Calculated properties

When Fe7Co4Ni3 in P4/mmm (-1.5% uniaxial strain along [001]) is calculated with CHGNet 0.3.0 (machine-learned potential), the volume is 11.4 Å³/atom.
We ran HSEsol on a two-dimensional crystal of GeBi2Te4 and found that its electron affinity is 4.32 eV.
When W4N3 in I4/mmm (at 8 GPa) is calculated with DFT-r2SCAN, the lattice constant a is 4.221 Å, the lattice constant c is 8.580 Å, the density is 16.89 g/cm³, the mean distance to the nearest neighbour is 2.119 Å, the shortest distance from N to its first shell of neighbours is 2.110 Å and the longest distance from N to its first shell of neighbours is 2.145 Å.
We ran DFT-PBEsol on SrCd2Sb2 in P-3m1 (remark: without LO-TO splitting) and found that its highest zone-center phonon frequency is 140 cm-1.
We ran MACE-MPA-0 (machine-learned potential) on rock-salt SnSe in Fm-3m (remark: doubtful: it includes the strain energy of another functional's geometry) and found that its energy relative to the Cmcm structure is -6.43 meV/atom.
We ran DFT (LDA) on Ge2SbGaSe5 in P3m1 (remark: doubtful: it includes the strain energy of another functional's geometry) and found that its formation energy is -0.28 eV/atom.
When HfZr3Se8 in P-4m2 is calculated with MACE-MPA-0 (machine-learned potential), the volume is 24.3 Å³/atom.
We ran DFT-PBE on Sc2Ta2GaAs in F222 (-0.8% biaxial strain in the (010) plane) (remark: doubtful) and found that its density of states within about 0.2 eV of the Fermi level is 0.376 states/eV per atom.